DFT results

With PBE, we obtain for In$_3$ScO$_6$ in R3, rhombohedral an effective mass of electrons of 0.26 m_0. With PBEsol, we obtain for La$_2$Ti$_2$O$_7$ in Fd$\bar{3}$m, cubic (using the La$_2$Zr$_2$O$_7$ cell parameters) an effective mass of electrons of 0.98 m_0. Calculations on ScNbO$_4$ in P$\bar{4}$m2, tetragonal with LDA (remark: doubtful) yield an effective mass of electrons of 0.57 m_0. With PBE, we obtain for hexagonal BaTiO3 in P63/mmc an effective mass of electrons of 0.70 m_0. In experiments on BaTiO3 (phase not stated), the electron mass is 10 m_e (smallest effective mass, slightly oxygen-deficient).